Computed values

YPd2O4 (space group I41/a) | r2SCAN | colour parameter L* 51 | CIE a* -3 | colour coordinate b* -15 | CIELAB chroma 15